Computed values

Calculations on Mg2Pd3In3 (R-3m) with MS2 yield a V/N of 19.8 Å³ per atom. Calculations on CaSmMgNbO6(010) (Pc) with r2SCAN meta-GGA yield a surface energy γ of 1.36 J m⁻².